Calculated properties

A phosphorus substitutional on oxygen in ordered Hf0.5Zr0.5O2 (P-1) (ordered alloy, 2i site coordinated by 1 Hf, 2 Zr and 1 O, mean distance 2.20 Å) was studied in HSE06 (remark: the host's gap may be too narrow; not checked against measurements), where its (+1/+3) charge transition level above the VBM equals 2.99 eV, its (+1/+3) charge transition level below the CBM equals 2.45 eV, its (−1/+1) charge transition level above the VBM equals 3.50 eV and its (−1/+1) charge transition level below the CBM equals 1.95 eV. Within PBEsol on r2SCAN geometries, an interstitial Ru in phosphosilicate glass, one P to every eight Si (mean of per-cell minimum-energy sites) (remark: not checked against measurements; the glass is a bond-switching model) is found to have a (+2/+3) charge transition level above the VBM of 0.03 eV, a (+1/+2) charge transition level above the VBM of 1.51 eV, a (0/+1) charge transition level above the VBM of 1.92 eV and a (−1/0) charge transition level above the VBM of 3.52 eV. Vanadium (V, which isn't a vacancy) on Zn's site in ZnInGaO4 (R3m) was studied in DD-RSH-CAM (remark: less sure for a partly filled d or f shell; the host's gap may be too wide; this method missed its lab check), where its (+2/+3) charge transition level above the VBM equals 2.04 eV, its (+2/+3) charge transition level below the CBM equals 2.42 eV, its (+1/+2) charge transition level above the VBM equals 2.56 eV and its (+1/+2) charge transition level below the CBM equals 1.91 eV. The silicon interstitial in zinc-blende aluminium arsenide was studied in HSE06 (remark: a lower state may be missing; a charge may not be stable; the guest may have taken a host atom's site; this method missed its lab check), where its (+2/+4) charge transition level above the VBM equals 0.13 eV, its (+2/+4) charge transition level below the CBM equals 1.96 eV, its (−2/−1) charge transition level above the VBM equals 2.01 eV and its (−2/−1) charge transition level below the CBM equals 0.08 eV. Interstitial Ti in wurtzite GaN (P63mc) was studied in r2SCAN with HSE06 band edges (remark: a lower state may be missing; less sure for a partly filled d or f shell; an unsure finite-size correction; the host's gap may be too narrow), where its (+3/+4) charge transition level above the VBM equals 0.84 eV, its (+3/+4) charge transition level below the CBM equals 2.37 eV, its (+2/+3) charge transition level above the VBM equals 1.89 eV and its (+2/+3) charge transition level below the CBM equals 1.32 eV. Y_Mo with an adjacent S vacancy in freestanding single-layer 2H-MoS2 was studied in dielectric-dependent range-separated hybrid r2SCAN (remark: such values missed their lab check), where its (−2/−1) charge transition level above the VBM equals 2.37 eV, its (−2/−1) charge transition level below the CBM equals 0.38 eV and its ε(-1/-2) vs. vacuum equals -4.29 eV. Within DD-RSH-CAM, an iridium substitutional on zirconium in monoclinic zirconium oxide (P21/c) (remark: spin-orbit coupling matters here, and is left out; less sure for a partly filled d or f shell) is found to have a (+1/+2) charge transition level above the VBM of 1.67 eV, a (+1/+2) charge transition level below the CBM of 4.62 eV, a (0/+1) charge transition level above the VBM of 2.18 eV, a (0/+1) charge transition level below the CBM of 4.11 eV, a (−1/0) charge transition level above the VBM of 3.12 eV and a (−1/0) charge transition level below the CBM of 3.17 eV. A ruthenium substitutional on gallium in zinc-blende gallium monophosphide (F-43m) (total spin moment of 1 μB in the 0 charge state and 2 μB in the -1 charge state) was studied in r²SCAN (remark: the spin is unsure; this method missed its lab check), where its (−1/0) charge transition level above the VBM equals 1.18 eV and its (−1/0) charge transition level below the CBM equals 0.66 eV. Within HSE06, the ruthenium interstitial in cubic indium monophosphide (F-43m) (remark: a lower state may be missing; less sure for a partly filled d or f shell; a charge may not be stable; this method missed its lab check) is found to have a (+1/+2) charge transition level above the VBM of 0.29 eV and a (+1/+2) charge transition level below the CBM of 1.12 eV. Within HSE06, Sb on Cu's site in Cu2O (Pn-3m) (remark: spin-orbit coupling matters here, and is left out) is found to have a (0/+1) charge transition level above the VBM of 0.62 eV, a (0/+1) charge transition level below the CBM of 1.41 eV, a (−1/0) charge transition level above the VBM of 1.75 eV and a (−1/0) charge transition level below the CBM of 0.28 eV. A nitrogen substitutional on oxygen in wurtzite zinc monoxide (total spin moment of 2 μB in the +1 charge state and 1 μB in the 0 charge state) was studied in r²SCAN (remark: one charge is never the lowest (negative U); one charge would lose its carrier to a band; this method missed its lab check), where its (0/+1) charge transition level above the VBM equals -0.10 eV and its (0/+1) charge transition level below the CBM equals 1.36 eV. Within HSE06, a gold substitutional on hafnium in monoclinic hafnium dioxide (P21/c) (total spin moment of 0 μB in the -1 charge state and 1 μB in the -2 charge state) is found to have a (−2/−1) charge transition level above the VBM of 3.39 eV and a (−2/−1) charge transition level below the CBM of 2.33 eV. Within HSE06, interstitial C in beta-Si3N4 (P63/m) (net spin 1 μB at charge -1 and 0 μB at charge -2, in a metastable form at charge -1) is found to have a (−2/−1) charge transition level above the VBM of 3.01 eV and a (−2/−1) charge transition level below the CBM of 2.76 eV. An yttrium substitutional on germanium in alpha-germanium(II) telluride (R3m) was studied in HSE06 + a hydrogenic model with r2SCAN's band mass (remark: spin-orbit coupling matters here, and is left out; this method missed its lab check), where its (0/+1) charge transition level above the VBM equals 0.73 eV and its (0/+1) charge transition level below the CBM equals 0.00 eV. Interstitial As in MgAl2O4 spinel (Fd-3m) was studied in r2SCAN with HSE06 band edges (remark: a lower state may be missing; the host's gap may be too narrow), where its (−1/0) charge transition level above the VBM equals 5.18 eV and its (−1/0) charge transition level below the CBM equals 2.00 eV. Within DD-RSH-CAM, the silicon interstitial in ordered Sc0.125Al0.875N (Cm) (alloy with ordered site occupancies) (remark: a lower state may be missing; not converged with the cell's size; this method missed its lab check) is found to have a (−2/−1) charge transition level above the VBM of 4.78 eV and a (−2/−1) charge transition level below the CBM of 1.23 eV. Interstitial N in rhombohedral Sb2Te3 (R-3m) was studied in r2SCAN+rVV10 with HSE06 band edges (remark: an unsure finite-size correction; a lower state may be missing; spin-orbit coupling matters here, and is left out; a charge may not be stable; this method missed its lab check), where its (−3/−1) charge transition level above the VBM equals 0.29 eV and its (−3/−1) charge transition level below the CBM equals 0.14 eV. Within r2SCAN+rVV10 with HSE06 band edges + a hydrogenic model with r2SCAN's band mass, interstitial Au in α-SnO (P4/nmm) (remark: an unsure finite-size correction; a lower state may be missing; spin-orbit coupling matters here, and is left out; less sure for a partly filled d or f shell; this method missed its lab check) is found to have a (0/+1) charge transition level above the VBM of 0.26 eV and a (0/+1) charge transition level below the CBM of 0.01 eV. An arsenic substitutional on germanium in orthorhombic germanium(II) selenide was studied in r2SCAN+rVV10 with HSE06 band edges (remark: this method missed its lab check), where its (−1/+1) charge transition level above the VBM equals 0.94 eV and its (−1/+1) charge transition level below the CBM equals 0.42 eV. Within dielectric-dependent range-separated hybrid r2SCAN, F adatom on a freestanding 2H-WSe2 monolayer (remark: such values missed their lab check) is found to have a (0/+1) charge transition level above the VBM of 0.38 eV, a (0/+1) charge transition level below the CBM of 2.20 eV, an ε(+1/0) vs. vacuum of -5.39 eV, a (−1/0) charge transition level above the VBM of 0.99 eV, a (−1/0) charge transition level below the CBM of 1.59 eV and an ε(0/-1) vs. vacuum of -4.78 eV. A gallium monovacancy in cubic gallium monoarsenide (total spin moment of 1 μB in the -2 charge state and 0 μB in the -3 charge state) was studied in HSE06, where its (−3/−2) charge transition level above the VBM equals 0.72 eV and its (−3/−2) charge transition level below the CBM equals 0.63 eV. Within DD-RSH-CAM, a sodium substitutional on tantalum in B-tantalum(V) oxide (C2/c) is found to have a (0/+2) charge transition level above the VBM of 1.94 eV, a (0/+2) charge transition level below the CBM of 3.71 eV, a (−1/0) charge transition level above the VBM of 2.26 eV, a (−1/0) charge transition level below the CBM of 3.40 eV, a (−4/−3) charge transition level above the VBM of 2.64 eV and a (−4/−3) charge transition level below the CBM of 3.02 eV. W substitutional at the Hf site of freestanding single-layer 1T-HfS2 was studied in rev-vdW-DF2 (remark: such values missed their lab check), where its (+1/+2) charge transition level above the VBM equals -0.02 eV, its (+1/+2) charge transition level below the CBM equals 1.24 eV, its ε(+2/+1) vs. vacuum equals -6.54 eV, its (0/+1) charge transition level above the VBM equals 0.44 eV, its (0/+1) charge transition level below the CBM equals 0.79 eV and its ε(+1/0) vs. vacuum equals -6.08 eV. A magnesium substitutional on gallium in β-gallia (6-coordinate Ga site, mean Ga–O bond length 2.00 Å, spin-only moments 2 μB (charge +1) and 1 μB (charge 0), charge 0 in a higher-lying local minimum) was studied in HSE06, where its (0/+1) charge transition level above the VBM equals 0.43 eV and its (0/+1) charge transition level below the CBM equals 3.77 eV.